DFT results

monoclinic Li₅Be₂Cd₃P₅ [C2] by r2SCAN => net magnetic moment μ 0.0 μB per atom
rhombohedral Rb₃Mo₂Br₉ [R3m] by r2SCAN => net magnetic moment μ 0.0 μB per atom